DFT results

tetragonal Mg$_{3}$Sc$_{4}$Al(110) surface [P4/mmm, No. 123], 12.3 Å film
functional: DFT (r2SCAN)
workfunction: 3.91 eV